Simulation summary

Crystal & Space group & Case & expt. & Theory & Remark & Result \\
\hline
In$_3$GaAs$_3$Bi & Amm2, orthorhombic & selenium replacing arsenic (next to 2 Ga and 2 In), 1 out of 12 & - & GGA-PBE & doubtful: it includes the strain energy of another functional's geometry & substitution energy E$_{sub}$ -0.34 eV \\
WMoO$_4$ & Cm, monoclinic & freestanding sheet, 3 monolayers & - & GGA-PBE & - & theoretical energy band gap 0.90 eV \\
PdPtGe$_2$ & Pmn2$_1$, orthorhombic & - & - & SevenNet-l3i5 (machine-learned potential) & - & cell volume per atom 16.8 A^3/atom \\
B2 TiFe & - & cobalt replacing iron, Co doping level: 25% & - & GGA-PBEsol & - & DOS near E$_F$ (about ±0.4 eV) 0.605 states/eV per atom; near-E$_F$ spin polarization 20.84 %; total spin magnetic moment of the cell 0.746 μB; largest single-site spin moment (m$_{max}$) 0.610 μB \\
MgZnO$_2$ & R3m, rhombohedral & neutral vacant oxygen site (next to 1 Mg and 3 Zn), 28-atom cell, chemical potentials of the pure elements & - & MACE-MPA-0 (machine-learned potential) & - & formation energy E$_f$ 4.80 eV \\
Zn$_3$SnTe$_4$ & Pm$\bar{3}$m, cubic & - & - & PET-MAD-S 1.6 (machine-learned potential) & - & G$_H$ 32.48 GPa; E$_{Hill}$ 81.32 GPa; max. Γ phonon freq. (computed cell) 137.5 1/cm; Poisson's ratio (Hill) 0.252; polycrystalline longitudinal sound velocity 3.832 km s⁻¹; transverse elastic wave velocity in the polycrystal 2.206 km s⁻¹ \\
dinickel boride & I4/mcm, tetragonal & neutral boron on the nickel site, supercell size: 24 atoms, chemical potential limit: B-rich & - & SevenNet-l3i5 (machine-learned potential) & - & formation energy E$_f$ 0.92 eV \\
TiWN2 & Imm2 & - & - & GGA-PBE & - & cell volume per atom 9.9 A^3/atom \\
BiSbSeTe2 & C2/m & sheet, 1 layer & - & r²SCAN+D3(BJ) & - & ionisation energy 5.29 eV \\
rock-salt hafnium mononitride & Fm$\bar{3}$m, cubic & (001) slab, thickness t = 6.8 Å & - & GGA-PBE & - & DOS near E$_F$ (about ±0.2 eV) 0.337 states/eV per atom \\
Cu2CdTiS4 & I-42m & (100) surface, 10.9 Å film & - & r²SCAN & - & ionisation energy 6.46 eV \\
rock-salt barium selenide & Fm$\bar{3}$m, cubic & (110) slab, thickness t = 18.9 Å & BaSe (cubic, Fm-3m): electron affinity 0.95 eV (298 K) & PBE+D4 & - & electron affinity χ 2.24 eV \\
Cu2Sb-type manganese aluminum germanide & - & (100) slab, thickness t = 5.8 Å & - & GGA-PBEsol & - & E$_{vac}$ − E$_F$ 4.64 eV \\
HfVO$_4$ & Cmmm, orthorhombic & (010) slab, thickness t = 10.0 Å & - & GGA-PBE & - & average nearest-neighbor distance 1.951 Å; slab thickness d between the centres of the outermost atoms 9.003 Å; shortest nearest-neighbor distance 1.833 Å \\
Ga2SeS & P-6m2 & neutral S vacancy, 32-atom cell & - & vdW-DF-cx & doubtful & theoretical maximum bandgap in the neighbourhood of the Fermi energy 0.354 eV \\
zinc-blende aluminium phosphide & - & (110) slab, thickness t = 5.8 Å & - & GGA-PBE & - & E$_{surf}$ 0.95 J/m^2 \\